Calculated properties

With r2SCAN, we obtain for scandium nickel gallium silicide (Sc<sub>2</sub>Ni<sub>4</sub>GaSi<sub>3</sub>) in P-4m2 a plasma frequency ω<sub>p</sub> of 4.75 eV, a root-mean-square Fermi velocity of 4.68 ×10⁵ m/s, a product of resistivity and mean free path of 10.6 ×10⁻¹⁶ Ω m², an ω<sub>p</sub>,min of 3.86 eV, a largest intraband plasma frequency of 5.14 eV and a ρ<sub>0λ</sub> along the best axis of 8.90 ×10⁻¹⁶ Ω m². With r2SCAN, we obtain for calcium copper fluoride (CaCuF<sub>6</sub>) in R-3m a Cu NQCC (absolute value) of 1.31 MHz, a highest zero-field quadrupole resonance frequency of the Cu nuclei of 0.656 MHz, an EFG tensor eigenvalue V<sub>zz</sub> for F of 21.5 ×10²¹ V/m² and an asymmetry parameter η of the F EFG tensor of 0.30. Calculations on cobalt scandium iridium oxide (CoSc<sub>2</sub>IrO<sub>8</sub>) in Cmmm with r²SCAN+U yield a ΔH<sub>f</sub> of -2.08 eV/atom. Calculations on manganese ruthenium arsenide (MnRuAs) in P-62m with r2SCAN yield a R at λ = 450 nm of 54 %, a R at λ = 550 nm of 49 %, a R at λ = 633 nm of 49 % and a R at λ = 650 nm of 49 %. With r2SCAN, we obtain for MgHfCo4 in F-43m an unscreened free-carrier plasma energy ħω_p of 3.94 eV, a lowest plasmon frequency of 8.73 eV, a LSPR quality factor −ε′/ε″ (λ = 633 nm) of 0.32, a solar energy absorption of an opaque layer of 36 %, a VLT (10 nm film) of 24 % and a mean ε2 over 800–2500 nm (interband only, no Drude term) of 56. With HSE06, we obtain for lead magnesium nickel fluoride (PbMgNiF<sub>6</sub>) in P-31c a computed smallest direct band-gap energy E<sub>g</sub>,dir of 6.01 eV and a computed band-gap energy (incl. SOC) of 5.64 eV. Calculations on Na<sub>2</sub>BiIO<sub>6</sub> in P2<sub>1</sub>/c with HSE06 yield a computed smallest direct band-gap energy E<sub>g</sub>,dir of 3.48 eV, a computed band-gap energy (incl. SOC) of 2.53 eV and a computed minimum vertical band gap in the presence of SOC of 3.19 eV. Calculations on CaMgAg4Al2 in R-3m with r2SCAN yield an occupation n_4d per Ag atom of 9.8, an occupied Ag 4d band center relative to the Fermi level of -5.54 eV, an occupation n_3p per Al atom of 3.0 and an occupied Al 3p band center relative to the Fermi level of -2.76 eV. Calculations on copper magnesium oxide (CuMg<sub>5</sub>O<sub>6</sub>) in C2/m with r2SCAN yield a maximum sphere-projected spin moment of 0.67 Bohr magnetons. With r2SCAN, we obtain for zirconium selenide (Zr<sub>2</sub>Se<sub>3</sub>) in C2/m a mean ε2 over 800–2500 nm (interband only, no Drude term) of 15. Calculations on Ca<sub>2</sub>Cu<sub>2</sub>Ga intermetallic in Immm with r2SCAN yield an EFG tensor eigenvalue V<sub>zz</sub> for Ca of -1.25 ×10²¹ V/m², an asymmetry parameter η of the Ca EFG tensor of 0.75, a Ca NQCC (absolute value) of 1.23 MHz, a highest zero-field quadrupole resonance frequency of the Ca nuclei of 0.248 MHz, an EFG tensor eigenvalue V<sub>zz</sub> for Cu of 6.54 ×10²¹ V/m² and an asymmetry parameter η of the Cu EFG tensor of 0.21. Calculations on ScNi<sub>5</sub>Al<sub>2</sub> intermetallic in I4/mmm with r2SCAN yield an Al NQCC (absolute value) of 1.25 MHz and a highest zero-field quadrupole resonance frequency of the Al nuclei of 0.374 MHz. With r2SCAN, we obtain for Rb4Cd2PbGe in Amm2 an effective mass of electrons of 0.53 m0. Calculations on strontium platinum silver silicide (Sr<sub>2</sub>Pt<sub>3</sub>AgSi<sub>4</sub>) in P-4m2 with r2SCAN yield an elastic stiffness C11 of 190 GPa, an elastic stiffness C12 of 64.7 GPa, an elastic stiffness C13 of 94.2 GPa, an elastic stiffness C33 of 182 GPa, an elastic stiffness C44 of 62.5 GPa and an elastic stiffness C66 of 32.3 GPa. Calculations on EuAsO<sub>2</sub>Cl in P2<sub>1</sub>/m with r2SCAN yield a distance between the nearest arsenic and oxygen atoms of 1.75 Å, a distance between the nearest europium and oxygen atoms of 2.47 Å and a distance between the nearest europium and chlorine atoms of 2.88 Å. With r2SCAN, we obtain for Nb<sub>2</sub>Mo intermetallic in I4/mmm a N_4d(E<sub>F</sub>) of Nb in states/(eV·Nb atom) of 0.71 and a N_4d(E<sub>F</sub>) of Mo in states/(eV·Mo atom) of 0.71. With r²SCAN+U, we obtain for Ba<sub>2</sub>Mn(OH)<sub>6</sub> in P2<sub>1</sub>/c a formation energy relative to the convex hull of 0.0 meV per atom and a density ρ of 4.35 g/cm3. Calculations on Mg6Cd2Ga in P-62m with r2SCAN yield a L* (CIELAB colour) of 93, a color coordinate a* of 0.00, a colour coordinate b* of -1 and a C* value in CIELAB color space of 1. With r²SCAN+U, we obtain for cesium rubidium neptunium fluoride (CsRb<sub>2</sub>NpF<sub>8</sub>) in I-4m2 an average Bader charge of Cs of 0.93 e, an average Bader charge of Rb of 0.92 e, an average Bader charge of Np of 3.08 e and an average Bader charge of F of -0.73 e. With r²SCAN+U, we obtain for C-type cerium sesquioxide a saturation magnetisation μ_0M_s of 0.26 T. With r2SCAN, we obtain for Mn<sub>4</sub>FeRh<sub>5</sub> intermetallic in P4/mmm a volume-normalized absorption cross section of a small nanosphere in water (400–700 nm) of 14 μm²/μm³ and a volume-normalized absorption cross section of a small nanosphere in water (700–1350 nm) of 5.4 μm²/μm³. With r2SCAN, we obtain for La<sub>2</sub>SeSF<sub>2</sub> in P4mm an E(VB) − E(VB−1) of 0.00 eV. Calculations on calcium terbium indium bromide (CaTbInBr<sub>6</sub>) in P-31c with r²SCAN+rVV10 shifted to the HSE06 gap (remark: 4f levels left out) yield an optical absorption edge at 1 μm⁻¹ (direct transitions only) of 4.02 eV, a computed absorption threshold measured from the band-gap energy of 0.26 eV, an optical absorption edge at 10 μm⁻¹ (direct transitions only) of 4.21 eV, a direct contribution to the absorption coefficient at 589 nm of 0.00 per μm and an ideal solar cell efficiency for a 0.5 μm thick absorber with direct absorption only of 0.0 %. With r2SCAN, we obtain for Ti<sub>2</sub>NbIr<sub>5</sub> intermetallic in Pbam a volume-normalized absorption cross section of a small nanosphere in water (400–700 nm) of 7.5 μm²/μm³ and a volume-normalized absorption cross section of a small nanosphere in water (700–1350 nm) of 3.3 μm²/μm³.